Calculations on a neutral P vacancy in zinc-blende AlP (supercell of 54 atoms) with vdW-DF-C09 (remark: doubtful: the moment doesn't fit the electron count, so bands are partly filled on this k-mesh) yield a net spin magnetization integrated over the cell of 0.750 μ_B and a maximum local spin moment of 0.107 μ_B.
With PET-MAD-S 1.6 (machine-learned potential), we obtain for P substituting for Te (next to 3 Bi) in GeBiSbTe4 (R3m) (1 in 16) (remark: doubtful: it includes the strain energy of another functional's geometry) an energy of substitution of 1.10 eV.
With LDA, we obtain for a nanosheet of orthorhombic gold aluminum selenide (AuAlSe₂) (Pmn2₁) (layer number N = 1) (remark: doubtful) an ionisation energy of 5.49 eV.
With PBEsol, we obtain for triclinic Sn₃GeSi₈ (P1) (remark: doubtful: the gap is so narrow that the bands may be inverted) a m_e* of 0.26 m_0.
With PBEsol, we obtain for a neutral Ga interstitial in InGaAl2Se6 (P1) (30-atom cell) a maximum displacement of a host atom from its unrelaxed position of 1.283 Å.
Calculations on the (100) surface plane of tetragonal cerium nickel gallium arsenide (CeNi₂GaAs) (I4mm) (8.1 Å thick film) with PBEsol yield a surface energy of 1.48 J/m^2.
With AM05, we obtain for a substitutional Cu impurity at the Ni site (next to 8 Ni and 4 Pt) in orthorhombic PtNi₃ intermetallic (Cmmm) (with 16.7% copper) an electronic density of states near the Fermi level (within about 0.4 eV) of 1.446 states/eV per atom, a spin polarisation of the electronic states near the Fermi level of -46.63 % and a maximum local spin moment of 0.706 μ_B.
With PBE+D3(BJ), we obtain for a (112̄0)-oriented wurtzite GaP surface (P6₃mc) (3.8 Å thick film) a CBM depth below vacuum of 3.81 eV. In the lab, GaP (cubic, F-43m) shows an electron affinity of 4 eV.